DFT results

a-InZnO (In:Zn = 2:1), In atom (with a share of the trapped electrons; neighbours O at 2.08, 2.10, 2.17 and 2.27 Å; nearest metal In at 2.77 Å; 3.09 Å from the defect) at interstitial H (charge -1; as a hydroxyl; nearest metals Zn at 2.4 Å, Zn at 2.5 Å, In at 2.7 Å, In at 2.8 Å and In at 3.0 Å)
functional: LAK on r2SCAN geometries
remark: such values missed their lab check, which had only other elements; a learned potential made the glass; metals trap two of the electrons, and in HSE06 such forms are almost never as stable as charge +1; includes a lasting rearrangement of the glass
¹¹⁵In quadrupole coupling C_Q (eQV_zz/h): 144 MHz
asymmetry parameter η of the electric field gradient tensor: 0.14

a-InGaO (In:Ga = 3:1), In atom (bonded to 5 O; 3.55 Å from the defect) at interstitial H (charge -1; as a hydroxyl; nearest metals In at 2.6 Å, In at 2.6 Å, In at 2.9 Å, In at 3.2 Å and In at 3.5 Å)
functional: LAK on r2SCAN geometries
remark: such values missed their lab check, which had only other elements; a learned potential made the glass; metals trap two of the electrons, and in HSE06 such forms are almost never as stable as charge +1; the sign means little, as η is near 1
¹¹⁵In quadrupole coupling C_Q (eQV_zz/h): 275 MHz

amorphous In-Ga-Zn oxide (In:Ga:Zn = 5:1:6), In atom (bonded to 5 O; 3.03 Å from the defect) at interstitial H (charge +1; as a hydroxyl; nearest metals In at 2.6 Å, In at 2.6 Å, Zn at 2.7 Å, Zn at 2.7 Å and In at 3.0 Å)
functional: LAK on r2SCAN geometries
remark: such values missed their lab check, which had only other elements; a learned potential made the glass
¹¹⁵In quadrupole coupling C_Q (eQV_zz/h): 308 MHz

amorphous phase of In-Ga-Zn-O with 1:3:6 cation stoichiometry, In atom (bonded to 5 O; 3.40 Å from the defect) at interstitial H (charge +1; as a hydroxyl; nearest metals Zn at 2.3 Å, Ga at 2.5 Å, Ga at 2.6 Å, Zn at 2.7 Å and Ga at 3.1 Å)
functional: LAK on r2SCAN geometries
remark: such values missed their lab check, which had only other elements; a learned potential made the glass
¹¹⁵In quadrupole coupling C_Q (eQV_zz/h): 158 MHz

a-InGaO (In:Ga = 1:1), In atom (bonded to 6 O at 2.13 to 2.29 Å), undefected host, quenched structure no. 8
functional: r2SCAN meta-GGA
remark: such values missed their lab check, which had only other elements; a learned potential made the glass
¹¹⁵In quadrupole coupling C_Q (eQV_zz/h): 148 MHz
asymmetry parameter η of the electric field gradient tensor: 0.64

am-In2O3, In atom (bonded to 5 O; to 6 O without the defect; 2.47 Å from the defect) at an O vacancy holding one H (charge +1; as H on metal; the missing O was bonded to 4 In; nearest metals In at 2.3 Å, In at 2.4 Å, In at 2.5 Å, In at 2.6 Å and In at 3.5 Å)
functional: r2SCAN meta-GGA
remark: such values missed their lab check, which had only other elements; a learned potential made the glass
¹¹⁵In quadrupole coupling C_Q (eQV_zz/h): 266 MHz
asymmetry parameter η of the electric field gradient tensor: 0.32

a-InZnO (In:Zn = 5:1), In atom (bonded to 5 O; to 6 O without the defect; 2.71 Å from the defect) at an O vacancy with one H 3.7 Å away (charge -1; as H on metal; the missing O was bonded to 3 In; the metals nearest to the vacant site are In at 1.9 Å, In at 2.0 Å, In at 2.4 Å, In at 2.7 Å and Zn at 4.0 Å)
functional: HSE06 on r2SCAN geometries
remark: such values missed their lab check, which had only other elements; a learned potential made the glass; the structure isn't a minimum in HSE06; it may ionize in a larger cell; metals trap two of the electrons, and in HSE06 such forms are almost never as stable as charge +1
¹¹⁵In quadrupole coupling C_Q (eQV_zz/h): 247 MHz

a-InGaO (In:Ga = 2:1), In atom (bonded to 6 O; 3.71 Å from the defect) at an O vacancy holding one H (charge -1; as H on metal; the missing O was bonded to 2 In and 2 Ga; nearest metals In at 1.6 Å, In at 2.0 Å, Ga at 2.2 Å, Ga at 3.0 Å and Ga at 3.3 Å)
functional: r2SCAN meta-GGA
remark: such values missed their lab check, which had only other elements; a learned potential made the glass; it may ionize in a larger cell; metals trap two of the electrons, and in HSE06 such forms are almost never as stable as charge +1; includes a lasting rearrangement of the glass
¹¹⁵In quadrupole coupling C_Q (eQV_zz/h): 128 MHz
asymmetry parameter η of the electric field gradient tensor: 0.81

a-InZnO (In:Zn = 1:2), In atom (bonded to 5 O at 2.09 to 2.22 Å), undefected host, quenched structure no. 3
functional: r2SCAN meta-GGA
remark: such values missed their lab check, which had only other elements; a learned potential made the glass
¹¹⁵In quadrupole coupling C_Q (eQV_zz/h): 113 MHz
asymmetry parameter η of the electric field gradient tensor: 0.71

amorphous phase of In-Ga-Zn-O with 3:1:1 cation stoichiometry, In atom (bonded to 5 O; 3.51 Å from the defect) at an O vacancy holding one H (charge -1; as H on metal; the missing O was bonded to 2 In and 2 Zn; nearest metals Zn at 1.7 Å, In at 2.2 Å, Zn at 2.3 Å, In at 2.6 Å and Zn at 3.7 Å)
functional: LAK on r2SCAN geometries
remark: such values missed their lab check, which had only other elements; a learned potential made the glass; it may ionize in a larger cell; metals trap two of the electrons, and in HSE06 such forms are almost never as stable as charge +1
¹¹⁵In quadrupole coupling C_Q (eQV_zz/h): 213 MHz

amorphous phase of In-Ga-Zn-O with 2:1:3 cation stoichiometry, In atom (bonded to 5 O; to 6 O without the defect; 2.59 Å from the defect) at an O vacancy holding one H (charge +1; as H on metal; the missing O was bonded to 3 In and 1 Zn; nearest metals In at 2.0 Å, In at 2.1 Å, Zn at 2.5 Å, In at 2.6 Å and Zn at 3.2 Å)
functional: r2SCAN meta-GGA
remark: such values missed their lab check, which had only other elements; a learned potential made the glass
¹¹⁵In quadrupole coupling C_Q (eQV_zz/h): -266 MHz
asymmetry parameter η of the electric field gradient tensor: 0.21

amorphous In-Ga-Zn oxide (In:Ga:Zn = 1:4:1), In atom (bonded to 6 O; 3.46 Å from the defect) at interstitial H (charge -1; as a hydroxyl; nearest metals Ga at 2.3 Å, Ga at 2.5 Å, Ga at 2.5 Å, Ga at 2.9 Å and In at 3.3 Å)
functional: HSE06 on r2SCAN geometries
remark: such values missed their lab check, which had only other elements; a learned potential made the glass; metals trap two of the electrons, and in HSE06 such forms are almost never as stable as charge +1; includes a lasting rearrangement of the glass
¹¹⁵In quadrupole coupling C_Q (eQV_zz/h): 115 MHz

amorphous In-Ga-Zn oxide (In:Ga:Zn = 1:1:2), In atom (bonded to 6 O; 3.02 Å from the defect) at interstitial H (charge -1; as H on metal; nearest metals Zn at 1.8 Å, Zn at 1.8 Å, Zn at 2.5 Å, Zn at 2.7 Å and In at 3.0 Å)
functional: r2SCAN meta-GGA
remark: such values missed their lab check, which had only other elements; a learned potential made the glass; usually not the lowest form at this charge; the sign means little, as η is near 1
¹¹⁵In quadrupole coupling C_Q (eQV_zz/h): 157 MHz
asymmetry parameter η of the electric field gradient tensor: 0.96

amorphous phase of In-Ga-Zn-O with 2:3:1 cation stoichiometry, In atom (bonded to 6 O; 3.31 Å from the defect) at interstitial H (charge -1; as H on metal; nearest metals In at 2.0 Å, In at 2.0 Å, Ga at 2.6 Å, Zn at 3.2 Å and In at 3.3 Å)
functional: r2SCAN meta-GGA
remark: such values missed their lab check, which had only other elements; a learned potential made the glass; usually not the lowest form at this charge
¹¹⁵In quadrupole coupling C_Q (eQV_zz/h): -110 MHz
asymmetry parameter η of the electric field gradient tensor: 0.82

amorphous phase of In-Ga-Zn-O with 1:3:2 cation stoichiometry, In atom (bonded to 6 O; 2.98 Å from the defect) at interstitial H (charge -1; as a hydroxyl; nearest metals Zn at 2.3 Å, Zn at 2.4 Å, Ga at 2.6 Å, In at 2.6 Å and In at 3.0 Å)
functional: LAK on r2SCAN geometries
remark: such values missed their lab check, which had only other elements; a learned potential made the glass; metals trap two of the electrons, and in HSE06 such forms are almost never as stable as charge +1
¹¹⁵In quadrupole coupling C_Q (eQV_zz/h): -112 MHz

amorphous In-Ga-Zn oxide (In:Ga:Zn = 1:2:1), In atom (bonded to 5 O; 2.58 Å from the defect) at an O vacancy holding one H (charge +1; as H on metal; the missing O was bonded to 1 In and 2 Ga; nearest metals Ga at 1.7 Å, In at 2.7 Å, Ga at 2.9 Å, Ga at 3.0 Å and Zn at 3.1 Å)
functional: HSE06 on r2SCAN geometries
remark: such values missed their lab check, which had only other elements; a learned potential made the glass
¹¹⁵In quadrupole coupling C_Q (eQV_zz/h): 329 MHz